Computed values

With PBEsol, we obtain for the V₅Sn(100) surface [Cmmm] (film 6.5 angstroms in thickness) a surface formation energy of 2.39 J/m².
Calculations on the TaCo₈(110) surface [I4/mmm] (film 10.6 angstroms in thickness) with HSEsol (remark: doubtful: it includes the strain energy of another functional's geometry) yield a surface formation energy of 1.90 J/m².
Calculations on a neutral Ni vacancy defect (VNi) in NbNiSn [P6₃/mmc] (36-atom simulation cell) with HSE06 yield a DOS near E_F (about ±0.4 eV) of 0.479 states/eV per atom.
With r2SCAN, we obtain for SrPtWO₆ [P312] a formation energy of -2.02 eV/atom.